substrate-free ZrO2 film 6 cation layers thick, cut parallel to the (100) plane of the antipolar Pbca crystal, orientation given for a 10.1 × 5.3 × 5.1 Å bulk cell, 1 × 2 nitrogen atoms replacing 1 × 3 oxygen atoms per 27 Å² cell on each face by r2SCAN+rVV10 (remark: not checked against measurements) => surface relaxation of the metal-layer spacing d_1,2 compared with the bulk crystal (first layer outermost, mean of both surfaces) -8.7 %, surface relaxation of the metal-layer spacing d_2,3 compared with the bulk crystal (first layer outermost, mean of both surfaces) -0.3 %, surface relaxation of the metal-layer spacing d_3,4 compared with the bulk crystal (first layer outermost, mean of both surfaces) -0.2 %
m-HfO2 (-101) slab in vacuum (P21/c, 12 cation layers), clean surface by r2SCAN+rVV10 (remark: this method missed its lab check) => surface relaxation of the metal-layer spacing d_1,2 compared with the bulk crystal (first layer outermost, mean of both surfaces) -9.0 %, surface relaxation of the metal-layer spacing d_2,3 compared with the bulk crystal (first layer outermost, mean of both surfaces) -0.8 %, surface relaxation of the metal-layer spacing d_3,4 compared with the bulk crystal (first layer outermost, mean of both surfaces) 0.9 %, surface relaxation of the metal-layer spacing d_4,5 compared with the bulk crystal (first layer outermost, mean of both surfaces) -0.6 %, surface relaxation of the metal-layer spacing d_5,6 compared with the bulk crystal (first layer outermost, mean of both surfaces) -0.1 %, surface relaxation of the metal-layer spacing d_6,7 compared with the bulk crystal (first layer outermost, mean of both surfaces) 0.1 %
a free-standing (-111) film of 5 cation layers cut from monoclinic (P21/c) Hf0.5Zr0.5O2, Hf and Zr in alternate planes, with 2 × (O replaced by 2 F) on each face per 44 Å² cell by r2SCAN+rVV10 (remark: not checked against measurements) => bulk-referenced out-of-plane strain between cation planes 1 and 2 (labeled from the higher-vacuum-level side) 0.8 %, bulk-referenced out-of-plane strain between cation planes 2 and 3 (labeled from the higher-vacuum-level side) 0.5 %, bulk-referenced out-of-plane strain between cation planes 3 and 4 (labeled from the higher-vacuum-level side) 0.4 %, bulk-referenced out-of-plane strain between cation planes 4 and 5 (labeled from the higher-vacuum-level side) 0.2 %